First-principles data

monoclinic BaYCuSe3 (P2_1/m), (010) facet, 8.2 Å film | HISS | theoretical band gap: 2.95 eV
rhombohedral CuHfNS (R-3m), (11-20) facet, 3.6 Å film | HSE12 | theoretical band gap: 2.21 eV
cubic Ca2RuH6 (Fm-3m), (111) facet, 4.1 Å film | hybrid DFT (HSE06) | theoretical band gap: 3.79 eV
pseudobrookite Sc2TiO5, (001) facet, 10.0 Å film | HSE12s | theoretical band gap: 5.65 eV
hexagonal ZrPtSi (P6_3mc), (10-10) facet, 14.6 Å film | HSE12s | theoretical band gap: 0.00 eV
monoclinic NaSO2Br (P2_1/m), (010) facet, 5.5 Å film | hybrid DFT (HSE06) | theoretical band gap: 2.75 eV
tetragonal Mo4Rh5Zn (P4/mmm) | hybrid DFT (HSE06) | theoretical band gap: 0.00 eV
rhombohedral FeCo3 (R-3m), (11-20) facet, 6.2 Å film | DFT (r2SCAN) | theoretical band gap: 0.00 eV